Cr6NiIr5 [Immm], 193Ir Mössbauer spectroscopy
functional: r2SCAN meta-GGA
average isomer shift relative to Ir metal: 1.23 mm/s

Tb2OS2 [P21/c]
functional: r2SCAN meta-GGA
remark: 4f levels left out
first-order pressure coefficient of the electronic gap: -16.7 meV/GPa
computed V(dE_g/dV): 1.62 eV
computed dE_g^dir/d ln V: 2.14 eV
bulk modulus −V(∂P/∂V): 97.2 GPa

Rb2NaCrOF5 [Fmm2]
functional: r2SCAN+U
CBM effective mass: 9.30 m₀

BaSrCa2Rh [P4/mmm]
functional: r2SCAN meta-GGA
bare intraband plasma frequency ħω_p: 2.59 eV
minimum Drude plasma frequency over polarization directions: 2.48 eV
lowest plasmon frequency: 5.37 eV
plasmonic quality factor −ε1/ε2 at 633 nm: 0.13
total solar absorptance of an opaque surface: 48 %
VLT (10 nm film): 39 %

K2AgSbS4 [Pnn2]
functional: r2SCAN with spin–orbit coupling
hole-band spin splitting: 0.00 meV
k-linear spin-splitting coefficient of the valence band: 0.05 eV Å
energy separation of the spin-split conduction bands: 0.00 meV

Ba4LaRu3O12 [Cm]
functional: r2SCAN shifted to the HSE06 gap
computed E_onset − Eg: 0.07 eV
direct absorption edge (α = 10 μm⁻¹): 1.78 eV
linear absorption coefficient (direct transitions, 589 nm): 14 per μm
limiting efficiency of a 0.5-micrometre-thick solar cell based on the direct absorption spectrum: 26.9 %

Ca4IrAu [C2/c]
functional: r2SCAN meta-GGA
resistivity–mean free path product along the worst axis: 39.3 ×10⁻¹⁶ Ω m²

TiTaPt2 [P4/mmm]
functional: r2SCAN meta-GGA
net magnetization: 0.17 μ_B/atom

KUO3I [P2_1/m]
functional: r2SCAN meta-GGA
DOS effective mass md* of the conduction band: 20 m₀
effective density of states in the conduction band at 300 K: 2.2e+21 per cm³
CB1–CB2 separation: 0.00 eV
effective hole mass: 1.6 m₀
hole DOS mass mdh: 2.8 m₀
valence band effective density of states Nv at 300 K: 1.1e+20 per cm³

SrAu2BiSb [P21/m]
functional: r2SCAN+rVV10
wavelength of the dip in R(λ): 520 nm
reflectance at the dip minimum: 47 %

NiSnSe [Pca2_1]
functional: r2SCAN meta-GGA
real part of the relative permittivity at 633 nm: 9.1
imaginary part of the dielectric function at 633 nm: 31

CaAg(CO3)2 [C2/c]
functional: r2SCAN meta-GGA
atomic volume: 12.3 Å^3/atom